First-principles data

## the reaction Ru(CH2C(CH)CH2)* → Ru* + CH2C(CH)CH2* on Al-terminated RuAl(100)
harmonic transition-state theory on RPBE//rev-vdW-DF2 results
log10 of the forward rate constant in s⁻¹ at 200 °C: 4.9
log10 of the forward rate constant in s⁻¹ at 300 °C: 6.2
log10 of the forward rate constant in s⁻¹ at 400 °C: 7.2
common logarithm of the rate constant of the back reaction in s⁻¹ per site, at 300 °C and unit coverages: 5.9

## MoSi₂(101̄1) surface reaction SiHOH* → SiOH* + H* (hexagonal crystal structure, Si-terminated slab)
harmonic transition-state theory on rev-vdW-DF2 results
remark: this method missed its lab check on barriers; the saddle has no imaginary mode on a rigid slab
log10 of the forward rate constant in s⁻¹ at 200 °C: 11.5
log10 of the forward rate constant in s⁻¹ at 300 °C: 11.9
log10 of the forward rate constant in s⁻¹ at 400 °C: 12.2
common logarithm of the rate constant of the back reaction in s⁻¹ per site, at 300 °C and unit coverages: 8.5

## cyclo[C(CH₂CH₃)CH₂CH₂CH₂CH]* + * → cyclo[C(CH₂CH₃)CH₂CH₂CHCH]* + H* over Rh(211)
harmonic transition-state theory on RPBE//rev-vdW-DF2 results
log10 of the forward rate constant in s⁻¹ at 200 °C: 10.4
log10 of the forward rate constant in s⁻¹ at 300 °C: 10.9
log10 of the forward rate constant in s⁻¹ at 400 °C: 11.3
common logarithm of the rate constant of the back reaction in s⁻¹ per site, at 300 °C and unit coverages: 8.1
log10 of the reactive sticking probability at 300 °C: -2.9

## reaction of WCl* with H* forming W* and HCl* on W(110)
harmonic transition-state theory on RPBE//rev-vdW-DF2 results
remark: only an estimate, as no saddle converged
lg(kf/s⁻¹) at 200 °C, site-normalised, unit coverages: -14.6
lg(kf/s⁻¹) at 300 °C, site-normalised, unit coverages: -9.7
lg(kf/s⁻¹) at 400 °C, site-normalised, unit coverages: -6.3
common logarithm of the rate constant of the back reaction in s⁻¹ per site, at 300 °C and unit coverages: 11.1

## elementary step AlH(CH₃)₂* + * → Al(CH₃)₂* + H* on Al₃Ti(110) with Al termination
harmonic transition-state theory on rev-vdW-DF2 results
remark: this method missed its lab check on barriers
log10 of the forward rate constant in s⁻¹ at 200 °C: 9.9
log10 of the forward rate constant in s⁻¹ at 300 °C: 10.6
log10 of the forward rate constant in s⁻¹ at 400 °C: 11.1
common logarithm of the rate constant of the back reaction in s⁻¹ per site, at 300 °C and unit coverages: 10.0
log10 of the reactive sticking probability at 300 °C: 0.0

## *COH → *CO + *H on t-WSi₂(112) (tetragonal phase, Si-terminated)
harmonic transition-state theory on r²SCAN+rVV10//rev-vdW-DF2 results
remark: the same calculation in rev-vdW-DF2 missed its lab check on barriers
log10 of the forward rate constant in s⁻¹ at 200 °C: 5.2
log10 of the forward rate constant in s⁻¹ at 300 °C: 6.5
log10 of the forward rate constant in s⁻¹ at 400 °C: 7.5

## fragmentation Ta(HI)(NH)I(a) → Ta(NH)I(a) + HI(a) on (101̄1)-oriented ε-TaN with nitrogen termination
harmonic transition-state theory on optB88-vdW//rev-vdW-DF2 results
remark: the same calculation in rev-vdW-DF2 missed its lab check on barriers
log10 of the forward rate constant in s⁻¹ at 200 °C: 11.2
log10 of the forward rate constant in s⁻¹ at 300 °C: 11.5
log10 of the forward rate constant in s⁻¹ at 400 °C: 11.6
common logarithm of the rate constant of the back reaction in s⁻¹ per site, at 300 °C and unit coverages: 9.4

## *POF₃ → *PF₂O + *F over Ir(111)
harmonic transition-state theory on RPBE//rev-vdW-DF2 results
remark: the reactant is unbound in this method, so this means little
log10 of the forward rate constant in s⁻¹ at 200 °C: 8.8
log10 of the forward rate constant in s⁻¹ at 300 °C: 9.5
log10 of the forward rate constant in s⁻¹ at 400 °C: 10.0

## O loss from CoO(MeC(NMe)2)* on Co(0001) giving Co(MeC(NMe)2)* + O*, Me-amd: N,N'-dimethylacetamidinate
harmonic transition-state theory on rev-vdW-DF2 results
remark: this method missed its lab check on barriers
log10 of the forward rate constant in s⁻¹ at 200 °C: 2.5
log10 of the forward rate constant in s⁻¹ at 300 °C: 4.2
log10 of the forward rate constant in s⁻¹ at 400 °C: 5.4
common logarithm of the rate constant of the back reaction in s⁻¹ per site, at 300 °C and unit coverages: 6.0

## reaction RuCp(CO)2* → Ru(CO)2* + (Cp)* on Ru(0001)
harmonic transition-state theory on rev-vdW-DF2 results
remark: this method missed its lab check on barriers; a much lower path may exist; DFT didn't follow the whole path
log10 of the forward rate constant in s⁻¹ at 200 °C: 1.7
log10 of the forward rate constant in s⁻¹ at 300 °C: 3.8
log10 of the forward rate constant in s⁻¹ at 400 °C: 5.3
common logarithm of the rate constant of the back reaction in s⁻¹ per site, at 300 °C and unit coverages: 2.0

## reaction MoCp2(NH)* → MoCp2* + NH* on Mo/N-terminated β-Mo2N(001)
harmonic transition-state theory on rev-vdW-DF2 results
remark: this method missed its lab check on barriers; the program warned about an electronic state; the barrier may be far too high, as the path may not begin at the reactant's lowest pose
log10 of the forward rate constant in s⁻¹ at 200 °C: 6.4
log10 of the forward rate constant in s⁻¹ at 300 °C: 7.6
log10 of the forward rate constant in s⁻¹ at 400 °C: 8.4

## CHCHCH* dissociation to C₂H₂* + CH* on Si-precovered NiSi(111) (Ni/Si termination, 13.0 Si adatoms nm⁻²), simulation cell of 1.16 nm² in the surface plane
harmonic transition-state theory on r²SCAN+rVV10//rev-vdW-DF2 results
remark: the same calculation in rev-vdW-DF2 missed its lab check on clean surfaces' barriers
log10 of the forward rate constant in s⁻¹ at 200 °C: -5.5
log10 of the forward rate constant in s⁻¹ at 300 °C: -2.2
log10 of the forward rate constant in s⁻¹ at 400 °C: 0.1
common logarithm of the rate constant of the back reaction in s⁻¹ per site, at 300 °C and unit coverages: -1.2